Calculated properties

- pristine (0001) facet of β-phase Si3N4, C atom (in C5MoO5; bonded to O and Mo, and to N of the surface; C-O 1.35 Å, C-Mo 2.46 Å, C-surface N 1.33 Å) of reacted Mo(CO)6 (split into C5MoO5 (on N and Si) and CO (on N and Si)), surface concentration Γ = 0.67 nm⁻²: r2SCAN ΔSCF on r2SCAN+rVV10 geometries (remark: not checked against measurements; the surface is metastable, as it has a lower form; other products may be lower; less sure, as electrons probably drifted into a level that the hole pulls down) core-electron binding-energy shift of C 1s relative to C bonded to O and Mo in molybdenum hexacarbonyl vapour -1.02 eV, final-state (screening) part of the C 1s shift (relative to C bonded to O and Mo in gaseous hexacarbonylmolybdenum) -1.78 eV
- (101) face of alpha-cristobalite SiO2 carrying 4.9 hydroxyls per square nanometre as single silanols, C atom (in a molecule with no bond to the surface; bonded to 3 H and C; one of 2 alike) of intact adsorbed SiMe3(NEt2), surface concentration Γ = 0.61 nm⁻²: r2SCAN ΔSCF on r2SCAN+rVV10 geometries (remark: not checked against measurements) core-level C 1s binding-energy shift (relative to C bonded to 3 H and C in gaseous SiMe3(NEt2)) -0.02 eV
- hydroxylated m-ZrO2(001) slab with 7.5 bridge-bonded OH per nm² of surface, C atom (in C6H18HfN3; bonded to 3 H and N; one of 6 alike) of the adsorbed product of the step O-H* + Hf(NMe2)4 → O-Hf(NMe2)3* + HNMe2, surface concentration Γ = 0.93 nm⁻²: PBEsol ΔSCF on r2SCAN+rVV10 geometries (remark: not checked against measurements; the product may have lower forms) C 1s CLS referenced to C bonded to 3 H and N in free Hf(NMe2)4, average of 8 like atoms -0.60 eV
- chlorinated α-Al2O3(0001) slab with a terminal Cl density of 5.1 nm⁻² and a bridging OH density of 5.1 nm⁻², C atom (in C4H10AlO; bonded to 3 H and C; 0.6 Å above the adsorbate-free surface's top heavy atom) of the adsorbed product of the step O-H* + AlMe2(OiPr) → O-AlMe(OiPr)* + CH4, surface concentration Γ = 0.73 nm⁻²: r2SCAN ΔSCF on r2SCAN+rVV10 geometries (remark: not checked against measurements; the product may have lower forms) chemical shift of the C 1s binding energy against C with 3 H and one C as neighbours in the free AlMe2(OiPr) molecule 0.79 eV, initial-state part of the C 1s shift (relative to C bonded to 3 H and C in gaseous AlMe2(OiPr)) 1.89 eV, screening (final-state) part of the C 1s binding-energy shift vs. C bonded to 3 H and C in gas-phase dimethylaluminum isopropoxide -1.10 eV
- aminated m-HfO2(001) with 3.8 bridging NH2/nm² and 3.8 bridging OH/nm², C atom (in C7H5CoO2; bonded to O and Co, and to N of the surface) of reacted CoCp(CO)2 (turned into C7H7CoNO2 (with NH2 from the slab, on Hf)), surface concentration Γ = 0.95 nm⁻²: PBEsol ΔSCF on r2SCAN+rVV10 geometries (remark: not checked against measurements; the surface is metastable, as it has a lower form; other products may be lower; less sure, as electrons probably drifted into a level that the hole pulls down) core-level C 1s binding-energy shift (relative to C bonded to O and Co in gaseous CoCp(CO)2) -1.32 eV